Computed values

Ni segregant at the Σ11 (332)[1-10] STGB in fcc Cu, optimal segregation site, A = 1.20 nm² per solute atom by DFT-r2SCAN -> shortest Ni-Cu distance from the solute 2.39 angstrom, net atomic charge of the Ni solute (Bader) -0.07 e, Voronoi atomic volume of segregated Ni 11.3 Å³